DFT-PBEsol predicts that cubic Ni (space group #225) ((111)[11-2] shear loading, all other σ_ij = 0) has a total magnetization per 1-atom cell under 14% shear strain of 0.61 Bohr magnetons, a total magnetization per 1-atom cell under 15.8% shear strain of 0.61 Bohr magnetons and a total magnetization per 1-atom cell under 17.5% shear strain of 0.60 Bohr magnetons.